DFT results

| compound | symmetry | system | theory | remark | result |
|---|---|---|---|---|---|
| Cd1 Fr2 Se2 | #72 | neutral interstitial H, 30-atom host supercell | PBEsol | - | total spin magnetic moment of the cell 1 μB; max. atomic spin moment m<sub>s</sub> 0.616 μB |
| KInSbH | R3m | neutral Sb vacancy, 52-atom cell | PBEsol | doubtful | total spin magnetic moment of the cell 0.480 μB; max. atomic spin moment m<sub>s</sub> 0.009 μB |
| S1 Se7 Zn8 | #156 | neutral missing Zn atom (site 1 of 8), 48-atom host supercell | PBEsol | doubtful: the moment doesn't fit the electron count, so bands are partly filled on this k-mesh | total spin magnetic moment of the cell 0.695 μB; max. atomic spin moment m<sub>s</sub> 0.080 μB |
| Ca2BN2F | Pnma | Ni substituting for B, 1 in 8 | PBEsol | - | total spin magnetic moment of the cell 1 μB; max. atomic spin moment m<sub>s</sub> 0.492 μB |
| Cd4 Mg2 Se7 Zn1 | #160 | neutral missing Cd atom (site 3 of 4), 42-atom host supercell | rev-vdW-DF2 | doubtful: the moment doesn't fit the electron count, so bands are partly filled on this k-mesh | total spin magnetic moment of the cell 1 μB; max. atomic spin moment m<sub>s</sub> 0.276 μB |
| Cl6 In2 K1 Y1 | #146 | Cd incorporated on the In sublattice (site 2 of 2), 1 out of 6 | r2SCAN+rVV10 | doubtful: it relaxed to a cell whose proportions differ from the given one's by over 8% | total spin magnetic moment of the cell 1 μB; max. atomic spin moment m<sub>s</sub> 0.471 μB |
| α-cristobalite germania | - | neutral missing Ge atom, 24-atom host supercell | r2SCAN+D3(BJ) | - | total spin magnetic moment of the cell 4 μB; max. atomic spin moment m<sub>s</sub> 0.870 μB |
| Br3 Cl3 V2 | #189 | Cd incorporated on the vanadium sublattice, 1 out of 6 | HSE06+D3(BJ) | - | total spin magnetic moment of the cell 9 μB; max. atomic spin moment m<sub>s</sub> 1.919 μB |
| Mo1 S3 Se1 W1 | #44 | Bi incorporated on the Mo sublattice (site 1 of 2), 1 out of 4 | r2SCAN+D3(BJ) | doubtful | total spin magnetic moment of the cell 0.242 μB; max. atomic spin moment m<sub>s</sub> 0.126 μB |
| Ca<sub>2</sub>Al<sub>2</sub>O<sub>5</sub> (dicalcium aluminate) | #46 | Be incorporated on the Al sublattice (4-fold site), 1 out of 8 | BEEF-vdW | doubtful | total spin magnetic moment of the cell 0.133 μB; max. atomic spin moment m<sub>s</sub> 0.071 μB |
| Nb4MoSSe9 | R3m | Sb substituting for Se (site 8 of 9), 11.1% Sb | r2SCAN+D3(BJ) | doubtful | total spin magnetic moment of the cell 2.453 μB |
| α-nickel molybdate | #12 | Cd incorporated on the Ni sublattice (site 1 of 2), 1 out of 4 | PBEsol | - | total spin magnetic moment of the cell 6 μB; max. atomic spin moment m<sub>s</sub> 1.522 μB |